Simulation summary

theta-Al$_{2}$Cu, (101) surface, 5.7 Å thin film by PBE → DOS near E$_{F}$ (about ±0.2 eV) 0.330 states/eV per atom
zinc blende SiGe (F-43m, cubic), (110) surface, 15.9-Å-thick slab passivated with hydrogen by PBE → ionization potential (IP) 4.47 eV